Calculated properties

compound	symmetry	case	method	remark	result
the reaction Rh(EtCp)(cod)* + O* → Rh(cyclo[C(CHCH3)CHCHCHCH])(cod)* + OH* on Rh(211)	-	cod: 1,5-cyclooctadiene	rev-vdW-DF2	this method missed its lab check; an adsorbate's ring lies on the surface, and has nearly left its metal; the barrier may be far too high, as the path may not begin at the reactant's lowest pose	activation energy relative to the separately adsorbed reactants 1.41 eV
pristine Ir(111)	-	ordered monolayer of the sulfonic acid C4H10O3S (R-SO3H → RSO3* + ½ H2, R = butyl), 3.93 molecules/nm², 1 per cell	optB88-vdW on rev-vdW-DF2 geometries	not checked against measurements; noisy by about 0.05 eV	substrate work function before coating 5.77 eV
amorphous Ga-Zn-O with Ga:Zn = 1:2	-	Zn atom (bonded to 5 O at 1.94 to 2.31 Å), pristine structure from quench run 3	r²SCAN	such values missed their lab check; a learned potential made the glass; the sign means little, as η is near 1	zinc-67 quadrupolar coupling C_Q -20.8 MHz; η (EFG) 0.94
non-crystalline In–Ga–Zn oxide with [In]:[Ga]:[Zn] = 2:1:3	-	O atom (neighbours Zn at 2.03 Å (which has 4 O), In at 2.10 Å (5 O), Zn at 2.17 Å (5 O), In at 2.17 Å (6 O); 3.36 Å from the defect) at an O vacancy (charge 0; the missing O was bonded to 2 In and 2 Zn; nearest metals Zn at 1.4 Å, In at 1.8 Å, Zn at 1.9 Å, In at 2.5 Å and In at 3.5 Å)	r2SCAN with half a core hole	such values missed their lab check; a learned potential made the glass	E_onset(with defect) − E_onset(without defect) for the same atom's O K-edge absorption -0.47 eV; centre-of-gravity shift of the O K-edge absorption spectrum with respect to the same atom in the defect-free cell 0.07 eV
sphalerite (zinc sulphide)	-	Ti-on-Zn substitution (Ti_{Zn}), lowest formation energy configuration for each q	DD-r2SCAN	not checked against measurements	relaxation volume (charge state +2, electron reservoir at the VBM) 13.3 Å³; relaxation volume for q = +2, EF at the CBM 33.0 Å³; dE_f/dε_∥ ((001) biaxial strain, tension positive, charge state +2, EF = E_VBM) -53 meV/%; formation energy change per unit tensile strain under [110] uniaxial stress, q = +2, EF at the valence band maximum -27 meV/%
gas-phase dissociative electron attachment e⁻ + SeMe(OSiMe3) → Se(OSiMe3) + CH3⁻	-	-	B2GP-PLYP-D3(BJ)//ωB97X-D3(BJ)	not checked against measurements	thermodynamic threshold energy at 0 K 2.53 eV
α-quartz germania	-	Cl–vacancy pair moving on the O sublattice, path: the lowest for long-range travel along one line, charge +3	HSE	the pair may not be bound; not checked against measurements	activation energy for migration 2.53 eV
IGZO (InGaZnO₄)	P2/m	O–W complex (Oᵢ–W_{In}), cation-ordered model, 6-fold O-coordinated In site, mean neighbour distance 2.19 Å, spin moment 0 μB at charge +1 and 1 μB at charge 0, higher-energy local minimum at charge +1	HSE	such values missed their lab check	emission linewidth at 0 K for hole capture by the 0 charge state 0.47 eV
amorphous In-Zn-O with In:Zn = 1:5	-	Zn atom (bonded to 4 O at 1.94 to 2.15 Å), pristine structure from quench run 5	HSE06 on r2SCAN geometries	such values missed their lab check; a learned potential made the glass	zinc-67 quadrupolar coupling C_Q -27.0 MHz
sphalerite zinc(II) selenide	-	In-on-Zn substitution (In_{Zn}), net charge +1 e	r²SCAN	-	off-center displacement of In 0.00 angstrom
hydroxylated (101) face of α-cristobalite SiO₂ with 4.9 OH nm⁻² present as single silanols	-	band of the twist of CH2 bonded to C and N (mixed with the twist of CH2 bonded to two C; the lower in wavenumber of 2 such; one mode per cell) at the reacting site after the step O-H* + SiMe3(NC4H8) → O-SiMe2(NC4H8)* + CH4, 1.6 nm² supercell	r2SCAN+rVV10	the product may have lower forms	portion of the band attributable to the stated motion 63 %
silicon nitride wet-etch step in which H2O cleaves the Si-N bond of the model cluster Si(NH₂)₂(OH)-NHSiH₃ in aqueous solution	-	pure water, 4 explicit water molecules added, via the associative pathway	PBE0-D3(BJ)/SMD//B3LYP-D4	this method missed its lab check; in ωB97M-V/SMD it lies below a neighboring minimum, so is no barrier from that side	Gibbs free energy change at 25 °C from the separated reactants to transition state 4 (H-transfer step) 20.0 kJ/mol